Si2ON2 (Cmc2_1, no. 36), Ta in an interstitial position
functional: DFT-HSE06
remark: a lower state may be missing; spin-orbit coupling matters here, and is left out; less sure for a partly filled d or f shell; a charge may not be stable; the host's gap may be too narrow; this method missed its lab check
transition level above valence band (+2/+1): 3.52 eV
transition level below conduction band (+2/+1): 3.08 eV
transition level above valence band (+1/0): 3.55 eV
transition level below conduction band (+1/0): 3.05 eV

In3AlAs4 (P-43m), P on Al's site, an ordered alloy
functional: DFT-HSE06
remark: spin-orbit coupling matters here, and is left out; a charge may not be stable
transition level above valence band (+2/+1): 0.71 eV
transition level below conduction band (+2/+1): 0.33 eV
transition level above valence band (+1/0): 0.92 eV
transition level below conduction band (+1/0): 0.12 eV

rutile MgF2 (P4_2/mnm, no. 136), Si in an interstitial position
functional: r2SCAN with HSE06 band edges
remark: a lower state may be missing; an unsure finite-size correction; the host's gap may be too narrow; the guest may have taken a host atom's site
transition level above valence band (+4/+2): 4.37 eV
transition level below conduction band (+4/+2): 5.09 eV
transition level above valence band (+2/+1): 6.42 eV
transition level below conduction band (+2/+1): 3.05 eV

cubic BAs, Fe in an interstitial position
functional: DD-RSH-CAM
remark: a lower state may be missing; less sure for a partly filled d or f shell; a charge may not be stable; this method missed its lab check
transition level above valence band (+2/+1): 0.00 eV
transition level below conduction band (+2/+1): 1.79 eV

N_O in a-InGaZnO4, O site originally coordinated by Ga (1.89 Å), Zn (1.95 Å) and In (2.12 Å)
functional: DFT-HSE06
remark: a learned potential made the glass; not checked against measurements, and a related check on crystals missed; one site in one model; includes a lasting rearrangement of the glass
transition level above valence band (+1/-1): 1.48 eV

m-HfO2, Cr dopant on a Hf site, N↑ − N↓ equivalent to 2 μB at q = 0 and 3 μB at q = -1
functional: DFT-HSE06
transition level above valence band (0/-1): 1.49 eV
transition level below conduction band (0/-1): 4.23 eV

ZrO2 (Pca21), Al on Zr's site
functional: DD-RSH-CAM
remark: this method missed its lab check
transition level above valence band (+1/-1): 2.10 eV
transition level below conduction band (+1/-1): 4.37 eV

Cr_Mo in free-standing monolayer 2H-MoSe2
functional: r2SCAN+rVV10 with spin–orbit coupling
remark: such values missed their lab check
transition level above valence band (0/-1): 1.29 eV
transition level below conduction band (0/-1): 0.17 eV
transition level relative to the vacuum level (0/-1): -4.19 eV
transition level above valence band (-1/-2): 2.16 eV
transition level below conduction band (-1/-2): -0.70 eV
transition level relative to the vacuum level (-1/-2): -3.32 eV

diamond cubic Si (Fd-3m), Co on Si's site, net spin 1 μB at charge 0 and 2 μB at charge -1
functional: HISS
remark: may be a broken-symmetry spin state; this method missed its lab check
transition level above valence band (0/-1): 0.67 eV
transition level below conduction band (0/-1): 0.75 eV
measured: Si (Fd-3m): defect level above the valence band = 0.39 eV (for Co, acceptor), defect level below the conduction band = 0.217 eV (single crystal, for Co, acceptor, substitutional, one of two acceptor levels)

cubic BN, Mo in an interstitial position
functional: r2SCAN with HSE06 band edges
remark: a lower state may be missing; not converged with the cell's size; less sure for a partly filled d or f shell; an unsure finite-size correction; the host's gap may be too narrow
transition level above valence band (+2/+1): 1.93 eV
transition level below conduction band (+2/+1): 3.86 eV

adjacent S vacancies on opposite sides of the layer in free-standing monolayer 1T-SnS2
functional: r2SCAN+rVV10 with spin–orbit coupling
remark: such values missed their lab check
transition level above valence band (0/-1): 2.30 eV
transition level below conduction band (0/-1): -0.35 eV
transition level relative to the vacuum level (0/-1): -4.81 eV
transition level above valence band (-1/-2): 2.68 eV
transition level below conduction band (-1/-2): -0.73 eV
transition level relative to the vacuum level (-1/-2): -4.43 eV

β-Ga2O3 (C2/m, no. 12), Fe dopant on a Ga site, most stable configuration of each charge state
functional: DFT-r2SCAN
remark: one charge would lose its carrier to a band; not checked against measurements
transition level above valence band (0/-1): 3.16 eV
pressure coefficient of the transition level's height above the valence band (0/-1): 22 meV/GPa
pressure coefficient of the transition level's depth below the conduction band (0/-1): 23 meV/GPa
measured: Ga2O3 (β, C2/m): defect level below the conduction band = 0.8 eV (single crystal, for Fe, acceptor, Fe on Ga site, E2 electron trap, approximate)

CuAu-ordered Ga0.5Al0.5As, Ge dopant on an Al site, chemically ordered alloy
functional: DD-RSH-CAM
remark: a lower state may be missing; a charge may not be stable; this method missed its lab check
transition level above valence band (+1/0): 1.82 eV
transition level below conduction band (+1/0): 0.21 eV
transition level above valence band (0/-1): 1.98 eV
transition level below conduction band (0/-1): 0.05 eV

zinc-blende SiGe (F-43m), vacancy of Si next to interstitial H, an ordered alloy, in its lowest form at each charge
functional: DFT-r2SCAN
remark: not checked against measurements
transition level above valence band (+1/0): 0.00 eV
pressure coefficient of the transition level's height above the valence band (+1/0): -19 meV/GPa
pressure coefficient of the transition level's depth below the conduction band (+1/0): 2 meV/GPa

Rh on Mo's site in free-standing monolayer 2H-MoTe2
functional: DFT-HSE06
remark: such values missed their lab check
transition level above valence band (0/-1): 1.03 eV
transition level below conduction band (0/-1): 0.54 eV
transition level relative to the vacuum level (0/-1): -4.19 eV

cuprite (Cu2O), Li in an interstitial position
functional: r2SCAN with HSE06 band edges
remark: a lower state may be missing; spin-orbit coupling matters here, and is left out; may be too deep; the carriers probably lie mostly on the host's atoms; only probably shallow
transition level above valence band (+1/0): 1.87 eV
transition level below conduction band (+1/0): 0.17 eV

Fe interstitial impurity inside a free-standing trigonal-prismatic (2H) WS2 monolayer
functional: rev-vdW-DF2
remark: the same atoms are lower as another defect; one charge is never the lowest in HSE06 (negative U); such values missed their lab check
transition level above valence band (+1/0): 0.63 eV
transition level below conduction band (+1/0): 1.23 eV
transition level relative to the vacuum level (+1/0): -5.29 eV
transition level above valence band (0/-1): 1.08 eV
transition level below conduction band (0/-1): 0.79 eV
transition level relative to the vacuum level (0/-1): -4.85 eV

Te-I, Ti in an interstitial position
functional: DFT-HSE06
remark: an unsure finite-size correction; a lower state may be missing; spin-orbit coupling matters here, and is left out; less sure for a partly filled d or f shell; a charge may not be stable; this method missed its lab check
transition level above valence band (+2/+1): 0.26 eV
transition level below conduction band (+2/+1): 0.46 eV

wurtzite AlN, Li dopant on an Al site, most stable configuration of each charge state
functional: DFT-HSE06
remark: not checked against measurements
transition level above valence band (-1/-2): 1.80 eV
pressure coefficient of the transition level's height above the valence band (-1/-2): 2 meV/GPa
pressure coefficient of the transition level's depth below the conduction band (-1/-2): 41 meV/GPa

O on N's site in free-standing monolayer ZrNCl (β)
functional: r2SCAN+rVV10
remark: a shallow level, mostly set by the cell's size; depends on the cell's size; such values missed their lab check
transition level above valence band (+1/0): 1.86 eV
transition level below conduction band (+1/0): 0.33 eV
transition level relative to the vacuum level (+1/0): -5.08 eV

O_i in a-In-Ga-Zn-O (In:Ga:Zn = 1:3:2), settles as a peroxide anion when the defect charge is 0, O coordination 1.87 Å (Ga) and 2.07 Å (Zn), partner O coordination 2.19 and 2.25 Å (both In)
functional: DFT-r2SCAN
remark: a learned potential made the glass; not checked against measurements, and a related check on crystals missed; one site in one model
transition level above valence band (0/-2): 0.46 eV

2H-WSe2 (P6_3/mmc, no. 194), Mn dopant on a W site
functional: G0W0 from r2SCAN + r2SCAN+rVV10 relaxation energies
remark: a lower state may be missing; less sure for a partly filled d or f shell; not converged with the cell's size; not checked against measurements
transition level above valence band (+1/0): 0.51 eV

hawleyite (CdS), Li dopant on a Cd site
functional: r2SCAN with HSE06 band edges
remark: this method missed its lab check
transition level above valence band (+1/-1): 0.31 eV
transition level below conduction band (+1/-1): 1.80 eV

zinc-blende GaAs, As-on-Ga antisite, most stable configuration of each charge state
functional: DD-r2SCAN
transition level above valence band (+2/+1): 0.40 eV
pressure coefficient of the transition level's height above the valence band (+2/+1): 10 meV/GPa
pressure coefficient of the transition level's depth below the conduction band (+2/+1): 104 meV/GPa

B-Ta2O5, Ag in an interstitial position
functional: HSE06 + a hydrogenic model with r2SCAN's band mass
remark: a lower state may be missing; less sure for a partly filled d or f shell; the host's gap is unsure; this method missed its lab check
transition level above valence band (+1/0): 4.73 eV
transition level below conduction band (+1/0): 0.03 eV

adjacent Se vacancies in the same plane of free-standing monolayer 1T-HfSe2
functional: r2SCAN+rVV10
remark: a shallow level, mostly set by the cell's size; depends on the cell's size; an unsure charge correction; such values missed their lab check
transition level above valence band (+2/+1): 0.48 eV
transition level below conduction band (+2/+1): 0.47 eV
transition level relative to the vacuum level (+2/+1): -5.42 eV

Y adatom on a freestanding 2H-MoS2 monolayer
functional: r2SCAN+rVV10
remark: the same atoms are lower as another defect; such values missed their lab check
transition level above valence band (+1/0): 1.19 eV
transition level below conduction band (+1/0): 0.58 eV
transition level relative to the vacuum level (+1/0): -4.97 eV
transition level above valence band (0/-1): 2.02 eV
transition level below conduction band (0/-1): -0.26 eV
transition level relative to the vacuum level (0/-1): -4.14 eV

rhenium atom replacing titanium in a free-standing TiS3 monolayer
functional: r2SCAN+rVV10 with spin–orbit coupling
remark: depends on the cell's size; such values missed their lab check
transition level above valence band (0/-1): 1.25 eV
transition level below conduction band (0/-1): -0.73 eV
transition level relative to the vacuum level (0/-1): -4.34 eV

beta-Si3N4, H in an interstitial position neighboring a C dopant on a Si site, μ_tot(q = -2) = 1 μB, μ_tot(q = -3) = 0 μB, q = -2 in a metastable atomic configuration
functional: HISS
remark: one charge is never the lowest (negative U); this method missed its lab check
transition level above valence band (-2/-3): 4.52 eV
transition level below conduction band (-2/-3): 2.10 eV

4H-SiC, Pt in an interstitial position, most stable configuration of each charge state
functional: DFT-r2SCAN
remark: not checked against measurements
transition level above valence band (+1/0): 0.75 eV
pressure coefficient of the transition level's height above the valence band (+1/0): 4 meV/GPa
pressure coefficient of the transition level's depth below the conduction band (+1/0): -2 meV/GPa

cubic Sc2O3 (Ia-3, no. 206), Ge dopant on a Sc site, Wyckoff 8a site, 6-fold coordinated by O, mean neighbour distance 2.12 Å
functional: DD-RSH-CAM
remark: the host's gap may be too wide; this method missed its lab check
transition level above valence band (+1/-1): 5.21 eV
transition level below conduction band (+1/-1): 2.06 eV

cubic GaP, P-site vacancy, most stable configuration of each charge state
functional: DD-r2SCAN
remark: not checked against measurements
transition level above valence band (+1/-1): 1.16 eV
pressure coefficient of the transition level's height above the valence band (+1/-1): -43 meV/GPa
pressure coefficient of the transition level's depth below the conduction band (+1/-1): 25 meV/GPa